1. the gas-phase protolysis In(CH3)2Cl + HCl → In(CH3)Cl2 + CH4: ωB97X-D3(BJ) internuclear separation of the reacting In–C bond in the first reactant 2.12 Å, Mayer bond order of the reacting In-C bond in the first reactant 1.06, first reactant's Hirshfeld charge on indium 0.62 e, length of the reacting H–Cl bond in the second reactant 1.28 Å, BO_Mayer(H–Cl) of the reacting bond in reactant 2 0.99
2. the transition state of the gas-phase protolysis InCp + CH3CH2OH → In(CH3CH2O) + CpH, singlet path: ωB97X-D3(BJ) length of the breaking In–C bond 2.85 Å, bond order (Mayer) of the In–C bond undergoing cleavage 0.51, length of the breaking H–O bond 1.33 Å, bond order (Mayer) of the H–O bond undergoing cleavage 0.32, forming In–O bond length 2.16 Å, Mayer bond order of the forming In-O bond 0.50
3. ligand-exchange intermediate for Ga(C₂H₅)₃(g) + In(CH₃)₃(g) → Ga(C₂H₅)₂(CH₃)(g) + In(C₂H₅)(CH₃)₂(g), singlet, with both the old and the new bonds, off the path: ωB97X-D3(BJ) distance between the In and C atoms that become bonded in the reaction 2.49 Å, MBO of the In–C bond that forms in the reaction 0.38
4. ligand-exchange pathway from InCl₃ + Ga(CH₃)₃ to In(CH₃)Cl₂ + Ga(CH₃)₂Cl in the gas phase: ωB97X-D3(BJ) distance between the newly bonded In and C atoms in the first product 2.11 Å, Mayer's bond order for the new indium-carbon bond in the first-listed product 1.08, net atomic charge of In in the first product by Hirshfeld partitioning 0.64 e, Ga-Cl distance (new bond, second product) 2.17 Å, Mayer bond index for the Ga-Cl bond formed in the second product 1.04, net charge on Ga in the second product from Hirshfeld population analysis 0.53 e
5. the transition state of the gas-phase protolysis InH(CH3)2 + H2 → InH2(CH3) + CH4, singlet path: ωB97X-D3(BJ) length of the breaking In–C bond 2.40 Å, bond order (Mayer) of the In–C bond undergoing cleavage 0.56, length of the breaking H–H bond 1.06 Å, Mayer bond order of the breaking H-H bond 0.44, forming In–H bond length 1.98 Å, Mayer bond order of the forming In-H bond 0.42
6. product complex for the gas-phase ligand-exchange reaction In(CH₃)₃ + SiF₄ → In(CH₃)₂F + SiF₃CH₃, singlet: ωB97X-D3(BJ) scissile In–C bond distance 4.34 Å, MBO of the In–C bond that breaks in the reaction 0.00, scissile Si–F bond distance 1.92 Å, MBO of the Si–F bond that breaks in the reaction 0.54, distance between the In and F atoms that become bonded in the reaction 2.13 Å, MBO of the In–F bond that forms in the reaction 0.36